Computed values

According to ωB97X-D3(BJ), gaseous InH(NMe3)⁻ (doublet, in loosely held pieces, anion of: hydrido(trimethylamine)indium) (remark: the ion is at best metastable) has a zero-point energy of 3.397 eV.

At the optB86b-vdW level, monolayer WS2 on a polar monolayer of α-In2Se3-type Ga2S3 (2×2 on √3×√3 cells, rotated by 30°, the polar layer strained to fit, the polar layer's dipole away from WS2, which lies on its sixfold side) (remark: not checked against measurements) shows an interlayer binding energy of 18.95 meV/Å², an interlayer spacing between the facing atomic planes of 3.320 Å and an electrostatic potential step (vacuum above minus below) of -1.351 V.

According to r²SCAN+rVV10, a free-standing (011) film of 8 cation layers cut from polar orthorhombic (Pca21) HfO2 (polar axis c, with 1 × (O replaced by 2 Cl) on each face per 37 Å² cell) (remark: not checked against measurements; it may have no barrier to the lower form; only metastable) has a vacuum level at the polarization's positive face minus that at its negative face of -1.38 eV.

According to RPBE//rev-vdW-DF2, CH$_3$C(CH$_2$)N* → CH$_3$C(CH)N* + H* on the Si-terminated (10$\bar{1}$1) surface of hexagonal MoSi$_2$ has an activation barrier from the adsorbed reactant of 1.15 eV.

At the PBE0-D3(BJ)//ωB97X-D3(BJ) level, the gas-phase dissociation LaCl3(PH3) → LaCl2(PH3) + Cl (remark: not checked against measurements) shows a bond dissociation energy at 0 K of 5.34 eV.

According to rev-vdW-DF2, the reaction HCHO* → CH2* + O* on Si-terminated PtSi(011) (axes b < a < c) (remark: this method missed its lab check) has an activation barrier from the adsorbed reactant of 1.12 eV and an energy of the transition state relative to the gas-phase reactant of -0.89 eV.

At the PBE0-D3(BJ)//ωB97X-D3(BJ) level, the gas-phase EI fragmentation pathway CH$_2$FO + e⁻ → HCHO + F⁺ + 2e⁻ (parent molecule: fluoromethoxy radical) (remark: not checked against measurements) shows a thermochemical threshold energy at 0 K of 19.48 eV.

At the r2SCAN level, Pca2₁ Hf$_{0.5}$Zr$_{0.5}$O$_2$ with 12.5% Ti on the cation sites (zero external stress, one Hf$_{14}$Zr$_{14}$Ti$_4$O$_{64}$ SQS supercell, one domain, index 1 for the long axis and 3 for the polar axis, pointing along P relative to fluorite) (remark: not checked against measurements; functionals disagree widely) shows a piezoelectric constant e33 of -2.26 C/m².

According to DD-PBE0 on HSE06 geometries, a defect pair of a F interstitial and Pt at a substitutional site in diamond cubic Si (charge 0, spin 1/2, about Cs symmetry, nucleus: Si with 4 Si at 2.35 to 2.37 Å, 3.81 Å from the atom with the most spin, mean of 2 alike) (remark: sensitive to the k-mesh; the isotropic part lacks core polarization) has an isotropic ²⁹Si hyperfine coupling a of -25.7 MHz and an axial ²⁹Si hyperfine coupling b (A∥ = a + 2b) of -3.48 MHz.

At the PBEsol level, the band of the bend of OH bonded to two Al (the 3rd highest in wavenumber of 3 such; one mode per cell) at the reacting site after the step O-H* + MoF6 → O-MoF5* + HF on hydroxylated α-Al2O3(0001), with 15.3 bridging OH per nm² (1.4 nm² cell) (remark: not checked against measurements; the product may have lower forms) shows an infrared intensity (per cell, field normal to the surface) of 9.4 km/mol.

According to PBEsol ΔSCF on HSE06 geometries, an O atom (bonded to 3 Al at 1.73 to 1.82 Å; 4.6 Å from the defect's centre; 4.2 Å into the amorphous Al2O3 from the interface) at an O vacancy (charge 0; 3.3 Å into the amorphous Al2O3 from the interface) in a stack of cation-terminated In$_{0.5}$Ga$_{0.5}$As(001)/Al$_2$O$_3$ heterostructure (remark: atoms' shifts narrowly missed their lab check; one small model of the interface; the alloy is an ordered stand-in) has a core-level O 1s binding-energy shift (relative to the same atom without the defect) of -0.07 eV, an initial-state part of the O 1s shift (relative to the same atom without the defect) of -0.10 eV and a final-state (screening) part of the O 1s shift (relative to the same atom without the defect) of 0.03 eV.

According to HSE06, wurtzite Al0.75Sc0.25N with Ga on 25% of the cation sites (stress-free, one quasi-random Al24Sc12Ga12N48 cell) (remark: the same calculation in r2SCAN+rVV10 missed its lab check) has an electromechanical coupling kt² of 11.7 %.

According to rev-vdW-DF2 on r²SCAN+rVV10 geometries, Sn adatom on a free-standing 1H-MoSe$_2$ monolayer containing a single top-layer Se vacancy (remark: the same calculation in r2SCAN+rVV10 missed its lab check) has a binding energy (at its deepest site, against the free atom, positive if bound) of 3.40 eV, an energy relative to the free atom (at the transition state for passing through) of 2.27 eV, an energy relative to an adatom on the pristine sheet (at its deepest site) of -2.29 eV and an energy relative to an adatom on the pristine sheet (at the transition state for passing through) of 3.38 eV.

According to r2SCAN, V_O+2Cl near the interface of a-SiO$_2$ on a-InGaZnO$_4$ (model 2) (0.5 angstroms inside the InGaZnO$_4$ (amorphous) from interface 1) (remark: one site in one model; includes a wider rearrangement of the stack; a lower structure may be missing; not checked against measurements) has a passivation reaction energy (negative if exothermic) exchanging atoms with Cl2 molecules (Fermi level at mid-gap of amorphous InGaZnO4) of -2.43 eV and a passivation reaction energy (negative if exothermic) from 2 HCl, releasing H2 (Fermi level at mid-gap of amorphous InGaZnO4) of -0.50 eV.

According to DD-RSH-CAM, Pd on Si's site in Si2ON2 (space group Cmc21) has a zero phonon line (hole capture at charge -2) of 4.29 eV, a relaxation energy (hole capture at charge -2) of 0.90 eV, a mean phonon energy (hole capture at charge -2) of 99 meV, a lower bound on the Huang Rhys factor (hole capture at charge -2) of 9.1, a classical barrier to nonradiative capture (hole capture at charge -2) of 3.18 eV and an emission peak if radiative (hole capture at charge -2) of 3.39 eV.

According to rev-vdW-DF2, OCHNCHO(ads) on Cu(111) has a shortest bond from adsorbate O to surface Cu of 2.10 Å, a shortest bond from adsorbate N to surface Cu of 1.99 Å, a O-C bond length within the adsorbate of 1.24 Å, a C-H bond length within the adsorbate of 1.11 Å and a C-N bond length within the adsorbate of 1.35 Å.

According to PBE0-D3(BJ)/SMD//B3LYP-D4 with no outer waters, the aqueous conversion of [Ru(C7H4O3)(H2O)4]⁺ (octahedral, doublet, ligand bound by 1 carboxyl O and 1 phenolic O) to [Ru(C7H5O3)(OH)(H2O)4]⁺ (octahedral, doublet, ligand bound by 1 carboxyl O, protonated at phenolic O) (balanced by liquid water; ligand, in any protonation state: salicylate) (remark: not checked against measurements) has a standard Gibbs energy change at 25 °C of 10.5 kJ/mol.

According to LC-ωPBE-D3(BJ)/SMD//B3LYP-D4, the aqueous cleavage of the Si-P bond of SiH2(OH)-PH2 (a cluster model of phosphorus-doped silicon) by OH⁻ (3 added explicit waters, c(etchant) = 1 mol/L, along the associative path) (remark: this method missed its lab check) has a Gibbs energy of the product complex relative to the separated reactants (25 °C) of -66.5 kJ/mol.

At the HSE06-D3(BJ)//r²SCAN+rVV10 level, the reaction Si-H* + GaMe3 → Si-GaMe2* + CH4 (ligand exchange on a hydrogen-ended surface) on H/Si$_{0.5}$Ge$_{0.5}$(100)-(2×1) with 1 H on every dimer atom (cell cross-section 1.22 nm² parallel to the surface) (remark: not checked against measurements; one random arrangement of the alloy) shows an adsorption energy before reaction (negative if bound) of -0.60 eV, a reaction energy (from the separated reactants to the separated products) of -1.09 eV, a reaction energy (from the separated reactants to the adsorbed products, before desorption) of -1.28 eV and a desorption energy of the gaseous product of 0.18 eV.

At the transition-state theory on ωB97M-V//r²SCAN+rVV10 (no better than guessing on published processes) level, the initial uptake of AsH3 with no inhibitor on Si(110), with one H on each top Si atom versus amorphous SiO2 with 4.1 OH per nm² (10 Pa precursor partial pressure) (remark: r2SCAN+rVV10 missed its lab check on sticking probabilities; first steps on ideal surfaces, not a film's selectivity; one patch of a glass that a learned potential made; the limits are for a further step that takes 1 s or no time; the slab has a lower form; this approach missed its lab check on selectivity) shows a lower limit of log10 of the uptake rate on H-terminated Si(110) over that on SiO2 (400 °C) of -1.0, a lower limit of log10 of the uptake rate on H-terminated Si(110) over that on SiO2 (500 °C) of -1.5, a lower limit of log10 of the uptake rate on H-terminated Si(110) over that on SiO2 (600 °C) of -1.3, a upper limit of log10 of the uptake rate on H-terminated Si(110) over that on SiO2 (400 °C) of 2.3, a upper limit of log10 of the uptake rate on H-terminated Si(110) over that on SiO2 (500 °C) of 1.4 and a upper limit of log10 of the uptake rate on H-terminated Si(110) over that on SiO2 (600 °C) of 1.2.

At the a collision-limit estimate on r²SCAN-D4//PBE0-D3(BJ) level, the gas-phase reaction TiCp2Et2 → TiCp2Et + Et (remark: not checked against measurements) shows a log10 of an upper bound on the high-pressure rate constant in s⁻¹ (200 °C) of 4.5, a log10 of an upper bound on the high-pressure rate constant in s⁻¹ (300 °C) of 7.3 and a log10 of an upper bound on the high-pressure rate constant in s⁻¹ (400 °C) of 9.3.

At the scalar-relativistic MP2 level, an isolated neutral H–Sn atom pair (most stable electronic state found, E = 0 for the dissociated atoms) (remark: not checked against measurements) shows an interaction energy (0.25 Å apart) of 660.8 eV, an interaction energy (0.3 Å apart) of 447.8 eV, an interaction energy (0.35 Å apart) of 310.1 eV, an interaction energy (0.4 Å apart) of 219.0 eV, an interaction energy (0.45 Å apart) of 157.9 eV and an interaction energy (0.5 Å apart) of 116.4 eV.

According to transition-state theory on rev-vdW-DF2//r²SCAN+rVV10, the reaction MoCl5 → MoCl4* + Cl* at a full inhibitor layer of 1-hexene (bound by BuCHCH2 → C6H11* + ½ H2; 3.4 per nm²) on bare W(110) (1.48 nm² cell, gas at 10 Pa) (remark: not checked against measurements; from a constrained structure, not a true saddle; other bonds change too; the inhibitors move aside, over an unknown barrier; the rate leaves out the wait in a deeper state, so may be far too fast; the top may be a constrained point on the way into the layer; with estimated vibrations) has a log10 of the reverse rate constant in s⁻¹ (400 °C) of -5.2.

At the RPBE level, a single ruthenium adatom on rhodium (111) subjected to 1.5% in-plane biaxial compression (remark: the same calculation in r2SCAN+rVV10 missed its lab check on metal adatoms) shows an adsorption energy from the free atom (negative if bound) of -3.924 eV.

At the r2SCAN level, N (interstitial) at the Al$_3$Sc/TiN coincidence interface ((111)∥(111), Ti-terminated TiN) (A = 0.87 nm² per solute, coincidence lattice of 1:4 surface meshes, azimuthal rotation 0°, TiN strained by -3.4% and -3.4%) (remark: this method missed its lab check; an idealized interface, with no sites tried inside the TiN; the conductor would break within itself first) shows a Rice-Wang change in the work of separation per solute atom (negative if embrittling) (solute on the TiN fracture surface) of -0.84 eV and a change in the work of separation per area (solute on the TiN fracture surface) of -0.16 J/m².

At the transition-state theory on rev-vdW-DF2//r²SCAN+rVV10 level, the reaction O-H* + CoCp2 → O-Co(C5H5)* + CpH (CoCp2 = bis(cyclopentadienyl)cobalt) at a full inhibitor layer of bis(dimethylamino)dimethylsilane (bound by SiMe2(NMe2)2 + H* → SiC4H12N* + C2H7N; 0.7 per nm²) on methylated a-SiO$_2$ slab modeling SiOCH, bearing 2.8 Si-CH$_3$ groups and 1.4 OH groups per nm² (surface cell area 1.45 nm², p = 10 Pa) (remark: not checked against measurements; from a constrained structure, not a true saddle; one patch of a glass that a learned potential made; the slab may have a lower form; with estimated vibrations) shows a Arrhenius activation energy of the reaction from the adsorbed state (250 °C) of 1.75 eV, a log10 of the rate constant of the reaction from the adsorbed state in s⁻¹ (250 °C) of -4.8, a log10 of the reverse rate constant in s⁻¹ (250 °C) of 6.5 and a log10 of the reaction probability per collision (250 °C) of -16.6.

According to ωB97M-V//ωB97X-D3(BJ), gas-phase MnBr(CO)$_2$⁺ production via e⁻ + MnBr(CO)$_3$ → MnBr(CO)$_2$⁺ + CO + 2e⁻ (remark: not checked against measurements; far from the other functionals) has a thermochemical threshold energy at 0 K of 7.48 eV.

According to r²SCAN+rVV10, a free-standing (010) film of 6 cation layers cut from antipolar orthorhombic (Pbca) ZrO2 (indexed on a 10.1 × 5.3 × 5.1 Å cell, with 2 × (O replaced by NH) on each face per 51 Å² cell) (remark: not checked against measurements; sensitive to the arrangement of H) has a magnitude of the difference between its faces' vacuum levels of 0.00 eV and a change in ionisation energy from the bare film (from the bulk band edge, mean of both faces) of -1.48 eV.

At the scalar-relativistic CCSD(T) level, an isolated neutral Rh–Pb atom pair (most stable electronic state found, E = 0 for the dissociated atoms) (remark: not checked against measurements; lacks spin-orbit coupling, which matters here) shows an interaction energy (1.1 Å apart) of 200.0 eV, an interaction energy (1.2 Å apart) of 130.5 eV, an interaction energy (1.3 Å apart) of 85.35 eV, an interaction energy (1.4 Å apart) of 55.00 eV, an interaction energy (1.5 Å apart) of 34.44 eV and an interaction energy (1.6 Å apart) of 20.75 eV.

At the scalar-relativistic Hartree-Fock level, an isolated neutral Ag–In atom pair (lowest-lying state found, unrestricted orbitals) (remark: unlike r2SCAN's) shows a net number of unpaired spins (0.45 Å apart) of 2, a net number of unpaired spins (0.6 Å apart) of 2, a net number of unpaired spins (1.6 Å apart) of 2, a net number of unpaired spins (1.8 Å apart) of 2 and a net number of unpaired spins (2 Å apart) of 2.

At the HISS level, a Ga vacancy near the interface of Al2O3 on GaN(0001) (1.6 Å into the GaN from interface 2 (N-face (000$\bar{1}$) GaN against Al$_2$O$_3$), site bonded to 4 N) (remark: one site in one model; not converged with the cell's size; the same calculation in HSE06 missed its lab check) shows a transition level above valence band of GaN (-2/-3) of 3.13 eV.

According to HSE06, a defect pair of a F interstitial and B incorporated on the C sublattice in 4H-CSi (4H polytype, charge +1, spin 1/2, on the quasi-cubic site of C, about Cs symmetry, nucleus: Si with 3 C at 1.84 to 1.87 Å and 1 B at 2.08 Å, 2.08 Å from the atom with the most spin) has a net spin on the atom (in its Voronoi cell) of 0.151 electrons, a net s spin on the atom (in its PAW sphere) of 0.005 electrons, a net p spin on the atom (in its PAW sphere) of 0.082 electrons and a net d spin on the atom (in its PAW sphere) of 0.020 electrons.